Compound	Symmetry	Case	Functional	Remark	Work function [eV]
CaAu3Zn3	P63/m	(0001) surface, 10.5 Å film	PBEsol	-	3.41
MnIr2Al4	-	(0001)-oriented slab, ~13 Å thick, indexed on the ordered crystal's axes, outermost Al replaced by In	HSE03	doubtful	3.85
La3Ir2PtSn3	P-62m	(10-10) surface, 19.4 Å film	r2SCAN	-	2.72
WRuNi2	I-4m2	(100)-oriented surface, d_slab = 5.5 Å	GAM	-	4.44
NiO2F	C222_1	(110)-oriented surface, d_slab = 7.9 Å	PBEsol	-	6.46
Ta8Rh	-	(110)-oriented slab, thickness ≈ 14 Å, Mo substituted for the outermost Ta	r2SCAN	-	4.67
AuIn6Bi2	P2/m	(110)-oriented surface, d_slab = 7.6 Å	LDA	-	4.19
NbWMo2	Immm	(100)-oriented surface, d_slab = 9.5 Å	optB88-vdW	-	4.04
NiCuTe	P4/nmm	(001)-oriented surface, d_slab = 17.3 Å	HSE03	-	4.44
YCu2As2	P-3m1	(11-20)-oriented surface, d_slab = 4.0 Å	r2SCAN	-	4.43
Ag3SeF2	Immm	(010)-oriented surface, d_slab = 5.2 Å	PBEsol	doubtful	5.23
BaFe2H6	-	(10-11)-oriented slab, ~9 Å thick, indexed on the ordered crystal's axes, outermost H replaced by F	PBEsol	-	4.25
In3PSb2	P-3m1	(11-20)-oriented surface, d_slab = 8.0 Å	MS-B86bl	-	4.40
Ta2Ti3C5	Immm	(010)-oriented surface, d_slab = 8.7 Å	r2SCAN+rVV10	-	3.91
Zr2TiCu	P4/mmm	(110)-oriented surface, d_slab = 4.3 Å	MS-PBEl	-	3.76
Ta3NbMn2	-	(110) film, about 9 Å thick ({110} on the underlying cubic axes), with Ti for the outermost Mn	r2SCAN	-	4.89